| Compound | Space group | Functional | Result |
|---|---|---|---|
| Ta3LuO9 | No. 11 | r2SCAN shifted to the HSE06 gap | refractive index at 589 nm (at 28° from c) 2.15; refractive index at 589 nm (at 30° from a) 2.20; refractive index at 589 nm (along b) 2.23 |
| BiLaO2Se | No. 11 | r2SCAN shifted to the HSE06 gap with spin–orbit coupling | refractive index at 589 nm (along a) 2.77; refractive index at 589 nm (along b) 2.78; refractive index at 589 nm (perpendicular to the ab plane) 2.91 |
| AmBiRa2O6 | No. 12 | r2SCAN shifted to the HSE06 gap | refractive index at 589 nm (at 54° from c) 2.73; refractive index at 589 nm (along b) 2.92; refractive index at 589 nm (at 19° from a) 4.78 |
| C15H10O3 | No. 9 | r2SCAN+rVV10 shifted to the HSE06 gap | refractive index at 589 nm (at 46° from c) 1.65; refractive index at 589 nm (along b) 2.24; refractive index at 589 nm (at 40° from a) 2.24 |
| Al11O15N | No. 1 | r2SCAN shifted to the HSE06 gap | refractive index at 589 nm (at 36° from a) 1.72; refractive index at 589 nm (at 27° from b) 1.73; refractive index at 589 nm (at 40° from c) 1.73 |
| PbSrNa2F6 | No. 146 | r2SCAN shifted to the HSE06 gap with spin–orbit coupling | refractive index at 589 nm (across c) 1.58; refractive index at 589 nm (along c) 1.57 |
| TaGa3Sr3Si2O14 | No. 150 | r2SCAN shifted to the HSE06 gap | refractive index at 589 nm (across c) 1.77; refractive index at 589 nm (along c) 1.81 |
| AgTlTeF6 | No. 143 | r2SCAN shifted to the HSE06 gap | refractive index at 589 nm (across c) 1.77; refractive index at 589 nm (along c) 1.69 |
| VCuRb2Cl6 | No. 164 | r2SCAN+U+rVV10 shifted to the HSE06 gap | refractive index at 589 nm (across c) 1.43; refractive index at 589 nm (along c) 2.08 |
| Am3Cr4LaO12 | No. 6 | r2SCAN+U shifted to the HSE06 gap | refractive index at 589 nm (at 36° from c) 2.30; refractive index at 589 nm (at 37° from a) 2.33; refractive index at 589 nm (at 11° from b) 2.38 |
| GdAt2Cl | No. 12 | r2SCAN+rVV10 shifted to the HSE06 gap | refractive index at 589 nm (at 48° from c) 2.02; refractive index at 589 nm (along b) 2.04; refractive index at 589 nm (at 30° from a) 2.15 |
| C11H20N2O2 | Pc | r2SCAN+rVV10 shifted to the HSE06 gap | refractive index at 589 nm (perpendicular to the bc plane) 1.52; refractive index at 589 nm (along b) 1.60; refractive index at 589 nm (along c) 1.63 |
| C19H10ClNO4 | No. 9 | r2SCAN+rVV10 shifted to the HSE06 gap | refractive index at 589 nm (along b) 2.09; refractive index at 589 nm (at 40° from a) 2.30; refractive index at 589 nm (at 21° from c) 2.72 |
| MnYCsSe3 | No. 63 | r2SCAN+rVV10 shifted to the HSE06 gap | refractive index at 589 nm (along a) 2.44; refractive index at 589 nm (along b) 2.25; refractive index at 589 nm (along c) 2.49 |
| Ba2CaH6 | P-3m1 | r2SCAN shifted to the HSE06 gap | refractive index at 589 nm (across c) 2.06; refractive index at 589 nm (along c) 2.13 |
| C8H18Cu3N12O6S2 | No. 2 | r2SCAN+rVV10 shifted to the HSE06 gap | refractive index at 589 nm (at 34° from b) 1.61; refractive index at 589 nm (at 40° from a) 1.70; refractive index at 589 nm (at 43° from c) 2.01 |
| MgAcGeBr | No. 166 | r2SCAN+rVV10 shifted to the HSE06 gap | refractive index at 589 nm (across c) 3.97; refractive index at 589 nm (along c) 4.27 |
| ReCaBa2O6 | No. 2 | r2SCAN shifted to the HSE06 gap | refractive index at 589 nm (at 29° from a) 0.06; refractive index at 589 nm (at 58° from b) 0.08; refractive index at 589 nm (nearly perpendicular to the ab plane) 0.13 |
| In(SH)Se | Cmc21 | r2SCAN+rVV10 shifted to the HSE06 gap | refractive index at 589 nm (along a) 2.77; refractive index at 589 nm (along b) 2.59; refractive index at 589 nm (along c) 2.63 |
| phosgenite-type Pb2CO3Br2 | - | r2SCAN shifted to the HSE06 gap | refractive index at 589 nm (across c) 2.30; refractive index at 589 nm (along c) 2.24 |
| IrSc3O7 | No. 20 | r2SCAN shifted to the HSE06 gap | refractive index at 589 nm (along a) 2.82; refractive index at 589 nm (along b) 2.53; refractive index at 589 nm (along c) 2.72 |
| C14H12O2Se | No. 15 | r2SCAN+rVV10 shifted to the HSE06 gap | refractive index at 589 nm (along b) 1.74; refractive index at 589 nm (at 29° from a) 1.86; refractive index at 589 nm (at 33° from c) 2.00 |
| ZrH2S | R3m | r2SCAN shifted to the HSE06 gap | refractive index at 589 nm (across c) 2.85; refractive index at 589 nm (along c) 3.52 |
| YCuSnSe3 | P21/m | r2SCAN+rVV10 shifted to the HSE06 gap | refractive index at 589 nm (nearly perpendicular to the bc plane) 3.38; refractive index at 589 nm (along b) 3.73; refractive index at 589 nm (at 4° from c) 3.99 |